When Hf diffusion via vacancies in titanium silicon carbide (P6_3/mmc, hexagonal) (replacing silicon, with a silicon-site vacancy as its partner) is calculated with PBEsol on r²SCAN geometries (remark: not checked against measurements), the impurity–vacancy binding energy (positive if attractive) is -0.05 eV.

When Ga diffusion via vacancies in cobalt disilicide (Fm-3m, cubic) (replacing silicon, with a silicon-site vacancy as its partner) is calculated with optB86b-vdW on r²SCAN geometries (remark: not checked against measurements; a structure wasn't relaxed in its final electronic state), the impurity–vacancy binding energy (positive if attractive) is 0.09 eV.

We ran r²SCAN on Ge diffusion via vacancies in TiRu (Pm-3m, cubic) (replacing ruthenium, with a ruthenium-site vacancy as its partner) (remark: not checked against measurements) and found that its impurity–vacancy binding energy (positive if attractive) is 0.33 eV.

When Ta diffusion via vacancies in hafnium diboride (P6/mmm, hexagonal) (replacing hafnium, with a hafnium-site vacancy as its partner) is calculated with r²SCAN (remark: not checked against measurements; may not be converged with the cell's size), the impurity–vacancy binding energy (positive if attractive) is 0.35 eV.

When Ge migration by the vacancy mechanism in VN (P-6m2) (on N's site, paired with a vacancy of N) is calculated with r²SCAN (remark: not checked against measurements; a structure wasn't relaxed in its final electronic state), the impurity–vacancy binding energy (positive if attractive) is 0.58 eV.

We ran optB86b-vdW on r²SCAN geometries on Si diffusion via vacancies in dimolybdenum carbide (Pbcn, orthorhombic) (on the Mo site, paired with a V_Mo, axes a < c < b) (remark: not checked against measurements) and found that its impurity–vacancy binding energy (positive if attractive) is 0.68 eV.

When Pt migration by the vacancy mechanism in MoC (P-6m2) (on C's site, paired with a vacancy of C) is calculated with PBEsol on r²SCAN geometries (remark: not checked against measurements; the host rearranges differently round the pair and the lone vacancy), the impurity–vacancy binding energy (positive if attractive) is 1.07 eV.

When Ru diffusion via vacancies in tantalum nitride (P-62m, hexagonal) (replacing tantalum, with a tantalum-site vacancy as its partner) is calculated with r²SCAN (remark: not checked against measurements; may not be converged with the cell's size), the impurity–vacancy binding energy (positive if attractive) is 0.00 eV.

When Mg migration by the vacancy mechanism in NbAl3 (I4/mmm) (on Al's site, paired with a vacancy of Al) is calculated with PBEsol on r²SCAN geometries (remark: not checked against measurements), the impurity–vacancy binding energy (positive if attractive) is -0.05 eV.

When Pt diffusion via vacancies in AlOs (Pm-3m, cubic) (replacing aluminum, with an aluminum-site vacancy as its partner) is calculated with optB86b-vdW on r²SCAN geometries (remark: not checked against measurements; a lower, disordered structure isn't counted; in the lowest pair an atom of Os has filled the Al vacancy and left its own site empty), the impurity–vacancy binding energy (positive if attractive) is 0.67 eV.

When Cd migration by the vacancy mechanism in Ni2Si (Pnma) (on Ni's site, paired with a vacancy of Ni, axes b < a < c) is calculated with PBEsol on r²SCAN geometries (remark: not checked against measurements), the impurity–vacancy binding energy (positive if attractive) is 0.36 eV.

We ran PBEsol on r²SCAN geometries on Ta diffusion via vacancies in AlTi2N (P6_3/mmc, hexagonal) (replacing aluminum, with an aluminum-site vacancy as its partner) (remark: not checked against measurements) and found that its impurity–vacancy binding energy (positive if attractive) is 0.01 eV.

When Fe diffusion via vacancies in hafnium nitride (Fm-3m, cubic) (replacing nitrogen, with a nitrogen-site vacancy as its partner) is calculated with PBEsol on r²SCAN geometries (remark: not checked against measurements), the impurity–vacancy binding energy (positive if attractive) is 0.07 eV.

We ran RPBE on r²SCAN geometries on Co migration by the vacancy mechanism in IrAl (Pm-3m) (on Al's site, paired with a vacancy of Al) (remark: not checked against measurements) and found that its impurity–vacancy binding energy (positive if attractive) is -0.17 eV.

When Os migration by the vacancy mechanism in TiSi2 (Cmcm) (on Ti's site, paired with a vacancy of Ti, axes a < c < b) is calculated with optB86b-vdW on r²SCAN geometries (remark: not checked against measurements), the impurity–vacancy binding energy (positive if attractive) is 0.17 eV.

When Ir migration by the vacancy mechanism in ZrSi2 (Cmcm) (on Zr's site, paired with a vacancy of Zr, axes c < a < b) is calculated with optB86b-vdW on r²SCAN geometries (remark: not checked against measurements), the impurity–vacancy binding energy (positive if attractive) is 0.09 eV.

We ran optB86b-vdW on r²SCAN geometries on Li diffusion via vacancies in vanadium aluminum carbide (P6_3/mmc, hexagonal) (replacing aluminum, with an aluminum-site vacancy as its partner) (remark: not checked against measurements) and found that its impurity–vacancy binding energy (positive if attractive) is -0.11 eV.

When Bi migration by the vacancy mechanism in TaB2 (P6/mmm) (on Ta's site, paired with a vacancy of Ta) is calculated with RPBE on r²SCAN geometries (remark: not checked against measurements), the impurity–vacancy binding energy (positive if attractive) is 0.33 eV.

We ran r²SCAN on Sn diffusion via vacancies in titanium nitride (Fm-3m, cubic) (replacing nitrogen, with a nitrogen-site vacancy as its partner) (remark: not checked against measurements) and found that its impurity–vacancy binding energy (positive if attractive) is 0.33 eV.

When Zn diffusion via vacancies in AlMo3 (Pm-3n, cubic) (replacing molybdenum, with a molybdenum-site vacancy as its partner) is calculated with r²SCAN (remark: not checked against measurements), the impurity–vacancy binding energy (positive if attractive) is 0.87 eV.

We ran r²SCAN on Re diffusion via vacancies in nickel monoaluminide (Pm-3m, cubic) (replacing nickel, with a nickel-site vacancy as its partner) (remark: not checked against measurements) and found that its impurity–vacancy binding energy (positive if attractive) is 0.08 eV.

When Cr diffusion via vacancies in molybdenum disilicide (I4/mmm, tetragonal) (replacing molybdenum, with a molybdenum-site vacancy as its partner) is calculated with r²SCAN (remark: not checked against measurements; may not be converged with the cell's size), the impurity–vacancy binding energy (positive if attractive) is 0.02 eV.

When Fe diffusion via vacancies in rhodium aluminide (Pm-3m, cubic) (replacing rhodium, with a rhodium-site vacancy as its partner) is calculated with PBEsol on r²SCAN geometries (remark: not checked against measurements), the impurity–vacancy binding energy (positive if attractive) is -0.08 eV.

We ran optB86b-vdW on r²SCAN geometries on Zr diffusion via vacancies in ruthenium aluminide (Pm-3m, cubic) (replacing aluminum, with an aluminum-site vacancy as its partner) (remark: not checked against measurements; a structure wasn't relaxed in its final electronic state; the vacancy wasn't relaxed in its final electronic state; in the lowest pair an atom of Ru has filled the Al vacancy and left its own site empty) and found that its impurity–vacancy binding energy (positive if attractive) is 0.11 eV.